Calculated properties

We ran DFT-HSE06 on rhombohedral ScTaP$_2$ [#166] and found that its computed bandgap energy is 0.00 eV.